First-principles data

- BaCu2Sb2 in #139, (101) facet, terminated by half a plane of Ba, with Cu, Sb and Cu beneath: r²SCAN surface relaxation Δz of the outer Ba atoms (relative to the slab center, outward positive) -0.16 angstrom
- ScTiO3 in #148, (0001) facet, Sc-terminated, with 3 O beneath: r2SCAN+U surface relaxation Δz of the outer Sc atoms (relative to the slab center, outward positive) -1.24 angstrom